Simulation summary

r²SCAN gives BaCu3In in I4mm a density of states within about 0.4 eV of the Fermi energy of 0.452 states/eV per atom.
HSE03 gives IrAl5 in I4/mcm a density of states within about 0.4 eV of the Fermi energy of 0.252 states/eV per atom.
r²SCAN gives the (100) surface of ScZrS in P4/nmm (9.0 Å film) a γ_surf of 1.45 J m-2.
PET-OMAD-S (machine-learned potential) gives the neutral point defect V_{Nb} in GaNbZr in P4/nmm, no. 129 (24-atom cell, from the pure elements) a defect formation enthalpy ΔHf of 1.86 eV.
LDA predicts that the AgNbZr2(110) surface in P4/mmm, no. 123 (9.6 Å film) (remark: doubtful: it includes the strain energy of another functional's geometry) has a γ_surf of 2.01 J m-2.
GGA-PBEsol predicts that the neutral point defect Cu_{Sn} (3-fold site) in CuSnZr in P31m, no. 157 (27-atom cell, from the pure elements) has a defect formation enthalpy ΔHf of 1.00 eV.
GGA-PBEsol gives the AlGaTi(001) surface in I41/amd, no. 141 (12.0 Å film) a γ_surf of 1.79 J m-2.
r²SCAN+rVV10 gives the neutral point defect V_{Zr} (site 1 of 2) in Hf2NbS10Zr2 in P3m1, no. 156 (45-atom cell, from the pure elements) (remark: doubtful: it includes the strain energy of another functional's geometry) a defect formation enthalpy ΔHf of 8.20 eV.
HSE06+D3 gives a 2D sheet of zirconium trisulfide (ZrS3) in P21/m, no. 11 (2 layers) an electron affinity (EA) of 4.58 eV.
GGA-PBEsol gives the point defect Li_{Cd} in ordered Mg0.5Cd0.25Hg0.25Se in P3m1, no. 156 (1 in 4) a substitution energy E_sub of -0.04 eV.
LDA gives the point defect As_{Si} (site 2 of 2) in Si4Ti5 in P41212, no. 92 (1 in 16) a density of states within about 0.4 eV of the Fermi energy of 0.626 states/eV per atom.
r²SCAN gives the NiRu(11-20) surface in P3m1, no. 156 (3.9 Å film) a magnetization M of 0.73 μ_B/atom.
HSE06 predicts that Co3Cu2Ni in Pm, no. 6 has a theoretical energy gap of 0.00 eV.
vdW-DF2 gives a neutral H interstitial in In5Ga3Te8 in I4/mmm (32-atom cell, from the pure elements) (remark: doubtful: it includes the strain energy of another functional's geometry) a defect formation enthalpy ΔHf of 1.02 eV.
MS0 predicts that the point defect P_{S} in Pd3S4Y in Pm-3n, no. 223 (1 in 16) (remark: doubtful: it includes the strain energy of another functional's geometry) has a substitution energy E_sub of 0.64 eV.
HSE06 predicts that a 2D sheet of lithium hexachloroiridate(IV) (Li2IrCl6) in R-3, no. 148 (2 layers) (remark: doubtful) has an electron affinity (EA) of 6.88 eV.